{"formula": "tetragonal ordered Sr₀.₅Ca₀.₅S₂", "sg": "P4/nbm", "xc": "HSE12s", "calculated band gap [eV]": 2.34}